According to DFT-r2SCAN, Al diffusion along the coincidence interface of Ir(111) with Ti-terminated TiN(111) (matched at 16:13 surface cells, rotated by 13.9°, TiN strained by 0.8% and 0.8%) (remark: this method missed its lab check; an idealized interface; metastable, as the host can rebuild around the defect) has an energy of the pair of substitutional Al and a vacancy on Ir sites above the most stable state of Al there of 1.16 eV.